LaBiO2Se (space group I4mm) | r2SCAN+D4 | D_calc: 7.89 g cm⁻³ | E_hull (compound itself excluded from the hull): -1 meV atom⁻¹
yttrium osmium silicide (YOsSi) (space group P4/nmm) | r2SCAN | formation energy from the elements: -0.73 eV atom⁻¹
α-ThSi2-type ytterbium disilicide(105) surface | r2SCAN+rVV10 | work function Φ: 4.20 eV
AgV2SbO8 (space group C2/m), substitutional nitrogen impurity at the oxygen site (N_O) | r2SCAN, against HSE06's band edges | acceptor ionization energy: 1.37 eV | ionisation energy of the defect's deepest level with respect to the closer band edge: 1.37 eV
potassium nickel silicide (KNi2Si2) (space group I4/mmm) | PBE | magnetization M: 0.00 Bohr magnetons per atom
NiAsP (space group P213) | r2SCAN | formation energy from the elements: -0.33 eV atom⁻¹
CBr2(CN)2 | Quantum ESPRESSO (B86bPBE-XDM) | lattice energy: 59.5 kJ/mol | mole volume: 89.0 cm³/mol
ZnTe, doped with 10^17.8 cm⁻³ P, grown at 900 °C with anion share 0.35 | Our DFT code (r2SCAN) | common logarithm of the number of holes per cubic centimeter: 18.11 | acceptor depth: 0.0447 eV | supersaturation expressed as a chemical potential difference: -1.04 eV
titanium aluminum carbide (Ti5Al2C4) (space group R-3m) | r2SCAN | calculated bandgap energy: 0.00 eV
Tl3TaTeS3 (space group R3m) | r2SCAN+rVV10 | cell volume per atom: 30.4 Å³ per atom
Na3AsS4 (space group R3c) | r2SCAN | magnetization M: 0.00 Bohr magnetons per atom
Sc-Ni compound ScNi3 (space group P63/mmc) | r2SCAN (remark: the magnetic order is undecided) | maximum atomic magnetic moment μ_max: 0.26 Bohr magnetons | magnetic polarization J: 0.12 T | magnitude of the spin polarisation of the Fermi-level density of states: 45 % | FM stabilisation energy against the most favourable competing order: 2 meV per magnetic atom
ThCo2P2 (space group I4/mmm) | r2SCAN | cell volume per atom: 15.1 Å³ per atom
potassium lead bismuth fluoride (KPbBiF6) (space group P-6) | PET-MAD corrected by r2SCAN, by classical dynamics | activation energy of fluorine self-diffusion in the defect-free crystal from molecular dynamics with a DFT-corrected interatomic potential: 2.85 eV | log D_tr (or upper bound) for F in the ideal lattice from DFT-corrected MLIP MD at T = 800 K: -7.16 cm²/s | log₁₀ of the 800 K F ionic conductivity σ (defect-free lattice, may be an upper limit): -2.20 log₁₀ of S/cm
Sr-La-Ga-Al compound SrLa3Ga4Al2 (space group Amm2) | r2SCAN | formation energy from the elements: -0.64 eV atom⁻¹
yttrium cobalt boride (YCo2B2) (space group I4/mmm) | r2SCAN+rVV10 | D_calc: 6.51 g cm⁻³ | E_coh: 5.92 eV atom⁻¹ | total density of states (TDOS) at E_F: 0.30 per eV per atom
copper mercury niobium sulfide (CuHgNb2S4) (space group R3m) | r2SCAN | cell volume per atom: 19.4 Å³ per atom
Si(001) surface with 1 C, 2 Si and 2 H atoms added (configuration 819178) | Our DFT code (PBEsol) | energy relative to the starting structure: -3.12 eV
aluminum-doped 4H-SiC with a doping concentration of 10^17.8 cm⁻³, annealed at 1200 °C after growth at 1450 °C, an anion share of 1 and a hydrogen pressure of 10^−1 bar | HSE06 defect energies in mass action (remark: hydrogen from H2 or its compound with the anion, whichever gives it the lower chemical potential; an upper limit) | log₁₀ of the concentration of compensating charges in cm⁻³: 12
scandium nickel carbide (Sc3NiC4) (space group Immm), (112) slab | RPBE | adsorption energy of intact N2 (RPBE): -0.20 eV
Ce3Ni2B2N3(001) surface (space group I4/mmm) | RPBE | H adsorption energy (RPBE): 0.35 eV
defect chalcopyrite zinc gallium selenide (space group I-4) | G0W0 from r2SCAN | calculated fundamental band gap from G₀W₀: 2.95 eV [experiment: band gap 2.2 eV (defect chalcopyrite, 298 K, approximate)]
Heusler LaAu2In | PBE | formation energy from the elements: -0.71 eV atom⁻¹
YO (space group Fm-3m), (100) surface | r2SCAN+rVV10 | work function Φ: 3.71 eV